crystal, case, functional, remark, d(Ir–O) at the transition state for the bond being cleaved [angstrom], "magnitude of the imaginary vibrational wavenumber at the saddle point, slab kept rigid [cm⁻¹]", q_Bader(ads) at the TS [e], ZPE(TS) − ZPE(reactant state) [eV]
Ir(acac)(CO)2* → Ir(CO)2* + acac* on Ir(111) with 5.6 CO nm⁻² preadsorbed, "1.61 nm² cell, acac: acetylacetonate", rev-vdW-DF2, DFT didn't follow the whole path, 2.12, 97, -0.25, -0.07